DFT results

## CuGeO2 (space group Cmc2_1)
LDA results
remark: doubtful: it includes the strain energy of another functional's geometry
enthalpy of formation: -0.98 eV/atom

## Cs2Mg5Sn3 (space group I4/mmm)
LDA results
enthalpy of formation: -0.32 eV/atom

## InBN2 (space group P3m1)
r²SCAN results
remark: doubtful: it includes the strain energy of another functional's geometry
enthalpy of formation: 0.07 eV/atom

## trirutile-type NiTa2O6
PBE+U results
enthalpy of formation: -2.91 eV/atom

## Al3PSb2 (space group Imm2)
PBEsol results
enthalpy of formation: -0.23 eV/atom

## LaAl2NbO7 (space group Cmcm)
MACE-MPA-0 (machine-learned potential) results
enthalpy of formation: -3.03 eV/atom

## AlB2N3 (space group P3m1)
LDA results
remark: doubtful: it includes the strain energy of another functional's geometry
enthalpy of formation: -0.98 eV/atom

## CuSn3 (space group P6_3/mmc)
PBE results
remark: doubtful: it includes the strain energy of another functional's geometry
enthalpy of formation: 0.19 eV/atom